Formula  Functional  Remark  Thermochemical threshold energy at 0 K [eV]
the gas-phase dissociative electron attachment e⁻ + RuOI2 → RuI2 + O⁻  r²SCAN-D4//ωB97X-D3(BJ)  not checked against measurements; a ground state's spin is unsure  3.27
gas-phase electron–AlFI collision process yielding the AlF⁺ fragment ion, a neutral I atom and 2 free electrons  ωB97M-V//ωB97X-D3(BJ)  not checked against measurements  10.97
the gas-phase ion-pair formation e⁻ + ReO2Br → ReOBr⁺ + O⁻ + e⁻  r²SCAN-D4//ωB97X-D3(BJ)  not checked against measurements  14.20
gas-phase ion-pair formation e⁻ + CoEt(CO)3 → CoEt(CO)2⁻ (rearranged) + CO⁺ + e⁻  PBE0-D3(BJ)//ωB97X-D3(BJ)  not checked against measurements; the double hybrid and the other functionals disagree  14.11